First-principles data

Compound & Space group & Case & Functional & Surface energy [J/m²] \\
\hline
LuPb$_2$ (100) surface & I4/mmm & 9.6 Å thick film & PET-OMAD-S (machine-learned potential) & 0.74 \\